{"compound": "W (110), bare", "system": "reaction Y(MeCp)3 → C18H20Y* + H* (by C-H scission; Y(MeCp)3 = tris(methylcyclopentadienyl)yttrium), 1.13 nm² of surface per supercell", "method": "r²SCAN+rVV10", "remark": "crowded by its periodic images", "Bader charge of the reacting W atom at the transition state [e]": 0.28, "Bader charge of the reacting C atom at the transition state [e]": -0.46, "Bader charge of the reacting H atom at the transition state [e]": -0.17}